Formula, Symmetry, Case, Functional, Remark, Result
WSO₆, -, 2D sheet, HSEsol, doubtful: this k-mesh is coarse for a metal, electron work function 9.54 eV
tin mercury hafnium oxide SnHg₃Hf₄O₁₂, Im3̄, -, DFT (PBEsol), -, density ρ 10.46 g/cm3; average distance from each atom to its closest neighbor 2.148 Å; unit-cell edge length a 8.024 Å; mean bond length between the Hg site and its 4 nearest neighbours 2.304 Å
CuPdNiGa, F-43m, -, PET-OMat-S (machine-learned potential), -, enthalpy of formation -0.32 eV atom⁻¹
Ge₂SSe, -, "2D sheet, both in-plane lattice constants changed by +1.2%", revPBE, doubtful: it relaxed to a cell whose proportions differ from the given one's by over 8%, calculated lowest direct band-gap energy E_dir 1.991 eV
BaPt5, P6/mmm, -1% biaxial strain in the (0001) plane, r2SCAN meta-GGA, -, lattice strain Δd/d0 of the (0001) planes 0.822 %
intermetallic W₄CoNi, R3̄m, -, EAM (force field), doubtful: it relaxed to a cell whose proportions differ from the given one's by over 8%, elastic stiffness constant C44 42.81 GPa; Voigt-Reuss-Hill Poisson ratio ν_VRH 0.404; polycrystalline P-wave velocity 4.306 km s⁻¹; aggregate shear-wave velocity VS 1.726 km s⁻¹; Debye temperature ΘD from the average sound velocity 226.6 K
titanium monocarbide, P6₃/mmc, -, PBE+SOC, -, calculated energy band gap 0.00 eV
indium aluminum nitride In₃AlN₄, C2/m, uniaxial [010] strain of +2%, DFT (PBE), -, unit-cell edge length a 10.71 Å; b lattice parameter 3.285 Å; lattice constant c 5.581 Å; density ρ 7.357 g/cm3; average distance from each atom to its closest neighbor 2.198 Å; shortest In–neighbor distance in the first coordination shell 2.255 Å